* cubic BaFeO3 [Pm-3m, cubic]: r2SCAN+U field gradient Vzz (Ba) 0.00 ×10²¹ V/m², field gradient Vzz (Fe) 0.00 ×10²¹ V/m², field gradient Vzz (O) 13.6 ×10²¹ V/m², field gradient's asymmetry (O) 0.00, quadrupole coupling size (O) 8.45 MHz, highest NQR line (O) 2.53 MHz
* LaPd9Sn2 [P4/mmm, tetragonal]: DFT (r2SCAN) mean Bader basin volume (La) 17.9 Å³, mean Bader basin volume (Pd) 17.0 Å³, mean Bader basin volume (Sn) 15.7 Å³